We ran PBE on a Va<sub>C</sub><sup>0</sup> center (site 1 of 4) in trigonal C<sub>4</sub>NbSi<sub>3</sub> (P3m1) (32-site supercell, all Δμ = 0 relative to the elemental phases) and found that its energy of formation is 2.96 eV.